First-principles data

| crystal | space group | system | functional | remark | workfunction [eV] |
|---|---|---|---|---|---|
| HfSbTe₄ | #12 | 2D form, 2 ML | r2SCAN+D3(BJ) | - | 5.30 |
| Ca₂Au₆Sb | - | (10-10) slab, slab thickness of about 11 Å, indexed in the ordered cell, Au atoms nearest the surface replaced with Cu | HSE12s | - | 3.39 |
| La3In2Ga2 | C2/m | (010) surface, 10.4 Å film | r2SCAN+SOC | - | 3.03 |
| Zr₂TaSi₂ (100) | #127 | slab thickness = 10.2 Å | HSE06 hybrid DFT | - | 3.68 |
| Mg₆Ir₂Rh | - | (0001) slab, slab thickness of about 8 Å, indexed in the ordered cell, Mg atoms nearest the surface replaced with In | HISS | doubtful | 3.45 |
| In₃Te₂ (11-20) | #166 | slab thickness = 8.6 Å | HISS | - | 4.35 |
| La₃IrPt (100) | #12 | slab thickness = 14.2 Å | optB88-vdW | - | 1.90 |
| TiPd₃Zn₂ (101) | #123 | slab thickness = 11.0 Å | r2SCAN+D3(BJ)-ATM | - | 4.23 |